First-principles data

Ni3Fe (Fm-3m) / BLYP (remark: doubtful: it includes the strain energy of another functional's geometry) / formation energy 0.03 eV/atom
Pr3Mn7C2 (P-3m1) / DFT (PBE) / formation energy 0.09 eV/atom
ordered In0.75Ga0.25Se (P3m1, no. 156) / MACE-MPA-0+D3(BJ) (machine-learned potential) / formation energy -0.51 eV/atom
HfGeSiO6 (P2, no. 3) / DFT (PBE) / formation energy -2.47 eV/atom
ordered W0.25Mo0.75N (P-3m1, no. 164) / DFT (PBE) / formation energy -0.32 eV/atom
PbZnTe2 (R3m, no. 160) / MACE-MPA-0 (machine-learned potential) / formation energy -0.33 eV/atom
ordered SnS0.5Se0.5 (Fd-3m, no. 227) / MS2 (remark: doubtful: it includes the strain energy of another functional's geometry) / formation energy -0.39 eV/atom
Ta3IrO8 (P2/m, no. 10) / DFT-LDA / formation energy -2.65 eV/atom